1. Tl2OsO5 (P63/m): DFT-PBEsol formation energy -1.0 eV/atom
2. Y2ScIrW2O12 (P21, no. 4): DFT-r2SCAN formation energy -2.8 eV/atom
3. LiAsTeO6 (P-421m, no. 113): r²SCAN+rVV10 formation energy -1.4 eV/atom
4. VBO4 (I-4, no. 82): r²SCAN+U+rVV10 formation energy -2.4 eV/atom
5. LiMgZnInO4 (I-4m2, no. 119): DFT-r2SCAN formation energy -2.1 eV/atom
6. scandium vanadium carbide Sc3V11C12 (C2/m, no. 12): DFT-r2SCAN formation energy -0.6 eV/atom
7. cesium calcium neodymium telluride CsCaNdTe3 (Pmmn, no. 59): vdW-DF-cx formation energy -1.5 eV/atom
8. Cs2LiAlCl6 (Fm-3m): DFT-r2SCAN formation energy -2.1 eV/atom
9. SrBiGe(OH)Se3 (C2/m, no. 12): r²SCAN+rVV10 formation energy -1.0 eV/atom
10. lanthanum aluminum nitride La4Al2N3 (P-3m1, no. 164): DFT-PBEsol formation energy -0.9 eV/atom
11. CuVMoO5(TeO3) (P21/c): DFT-r2SCAN formation energy -1.7 eV/atom
12. HfZr2CTe (Pnma, no. 62): DFT-r2SCAN formation energy -0.7 eV/atom
13. Y3Ni3Ir (R-3): DFT-r2SCAN formation energy -0.4 eV/atom
14. titanium tungsten nitride Ti13W4N19 (P-3m1, no. 164): DFT-r2SCAN formation energy -1.4 eV/atom
15. thallium indium fluoride TlIn2F7 (C2/m, no. 12): r²SCAN+rVV10 formation energy -2.7 eV/atom
16. Be10Se11 (C2/m): r²SCAN+rVV10 formation energy -0.9 eV/atom